Formula, Space group, System, Method, Remark, Substitution energy [eV]
K2NiF4, "I4/mmm, tetragonal", "Cr substitutional on Ni (CrNi), 1 in 4", AM05, doubtful: it includes the strain energy of another functional's geometry, -2.0
Zn3S2Se, "Imm2, orthorhombic", "Ga substitutional on Zn (GaZn) (next to 2 S and 2 Se), 1 in 15", PET-OMAD-S (machine-learned potential), -, 0.8